hexagonal Ag5Sr (P6/mmm, #191) by AM05 -> heat of formation -0.16 eV per atom
tetragonal Ti3Si (I4/mmm, #139), on the lattice of Ti3Ge by DFT-r2SCAN -> ab-plane ρ × λ 12.31 10⁻¹⁶ Ω m², ρλ product along [001] 14.84 10⁻¹⁶ Ω m²
rhombohedral Mg5Se4Te (R3m, #160) by SevenNet-0 (machine-learned potential) (remark: without LO-TO splitting) -> ω_max(Γ) 294 cm-1
monoclinic Ca3Sr3GeO8 (C2/m, #12) by DFT-r2SCAN -> mean interatomic distance between calcium and its 6 nearest neighbouring atoms 2.441 Å, mean interatomic distance between strontium and its 6 nearest neighbouring atoms 2.479 Å
stannite CdAg2GeSe4 by DFT-r2SCAN (remark: without LO-TO splitting) -> ω_max(Γ) 267 cm-1
Sr2Co6AlGa3 (P-6m2) by vdW-DF (remark: doubtful: it includes the strain energy of another functional's geometry) -> ΔE_mix vs. P6/mmm SrCo3Ga2 and P6/mmm SrCo3Al2 -0.224 meV per atom
hexagonal ZrLaSi3 (P63/mmc, #194) by DFT-PBEsol -> minimum optical phonon frequency ω_min at the Γ point (imaginary modes negative) 80.71 cm-1, basal-plane ρe-ph at 300 K 24.34 μΩ·cm, ρph(300 K) along c 28.39 μΩ·cm, e-ph coupling constant 0.219, mean free path of electrons at 300 K 12.34 nm
CdScAsSe (R3m) by DFT-HSE06 (remark: doubtful: it includes the strain energy of another functional's geometry) -> heat of formation -0.95 eV per atom